Simulation summary

[RPBE//r2SCAN+rVV10] bare Ru(0001) slab, reaction C3H7O* + H2 → iPrOH + H* at a full inhibitor layer of isopropanol (bound by iPrOH → C3H7O* + ½ H2; 3.8 per nm²), 1.57 nm² of surface per supercell (remark: r2SCAN+rVV10 missed its lab check on layers' densities and losses; a lower path may exist; the adsorbed molecule has a nearly broken bond): ETS − EIS, with the adsorbed state as initial state (IS) = 0.37 eV
[r2SCAN+rVV10] amorphous MoO3 with 4.1 OH per nm² (a model of molybdenum's native oxide), carrying the product of Ru(chd)(CO)3 → Ru(chd)(CO)2* + CO, reaction Ru(chd)(CO)2* + H2 → RuH(CO)2(chd·H)*, 1.46 nm² of surface per supercell (remark: not checked against measurements; its electronic state is in doubt; one patch of a glass that a learned potential made; the precursor's own reaction is doubtful): ETS − EIS, with the adsorbed state as initial state (IS) = 0.52 eV, apparent barrier (transition state vs. separated reactants) = 0.46 eV
[optB88-vdW//r2SCAN+rVV10] TiN(111), with a full layer of O in the places of the next N, and H on one O in three, carrying the product of O-H* + MoO2Br2 → O-MoO2Br* + HBr, reaction MoO2Br* + H2 → MoHOBr(OH)*, 0.93 nm² cell (remark: not checked against measurements; a higher saddle may lie on the way; other bonds change too; the reference surface relaxed to a lower form): ETS − EIS, with the adsorbed state as initial state (IS) = 1.42 eV, apparent barrier (transition state vs. separated reactants) = 1.33 eV
[ωB97M-V//r2SCAN+rVV10] amorphous HfO2 with 6.7 OH/nm², reaction OctPO3H2* → OctPO3H2 at a full inhibitor layer of octylphosphonic acid (bound by OctPO3H2 + OH* → PC8H17O3* + H* + H2O; 5.0 per nm²), 1.19 nm² of surface per supercell (remark: r2SCAN+rVV10 missed its lab check on layers' densities and losses; from a constrained structure, not a true saddle; one patch of a glass that a learned potential made): kinetic barrier = 0.49 eV
[HSE06-D3(BJ)//r2SCAN+rVV10] amorphous SiO2 with 4.1 OH per nm², carrying the product of O-H* + Mo(MeCp)(CO)2(NO) → O-Mo(CO)2(NO)* + MeCpH, reaction Mo(CO)2(NO)* + H2 → MoH(CO)2(NO)* + H* (with that H on an atom that held the fragment), 1.45 nm² of surface per supercell (remark: not checked against measurements; one patch of a glass that a learned potential made; the slab has a lower form): ETS − EIS, with the adsorbed state as initial state (IS) = 0.93 eV, apparent barrier (transition state vs. separated reactants) = 0.62 eV, reaction energy before product desorption, relative to the separated reactants = 0.46 eV
[r2SCAN+rVV10] Si(100) (2×1) reconstructed surface with every dimer atom capped by one H, reaction MoO2(acac)2 → MoO2(acac)* + acac* (opening one of the surface's Si-Si bonds; MoO2(acac)2 = bis(acetylacetonato)dioxomolybdenum), 2.36 nm² of surface per supercell (remark: this method missed its lab check on barriers; a higher saddle may lie on the way; an unconfirmed saddle): ETS − EIS, with the adsorbed state as initial state (IS) = 1.74 eV, apparent barrier (transition state vs. separated reactants) = 0.96 eV
[RPBE//r2SCAN+rVV10] bare Cu(111), reaction Ta(NtBu)(NMe2)3 → C10H26N4Ta* + H* (by C-H scission; Ta(NtBu)(NMe2)3 = (tert-butylimido)tris(dimethylamido)tantalum), 1.48 nm² cell (remark: r2SCAN+rVV10 missed its lab check on barriers): ETS − EIS, with the adsorbed state as initial state (IS) = 0.82 eV, apparent barrier (transition state vs. separated reactants) = 2.36 eV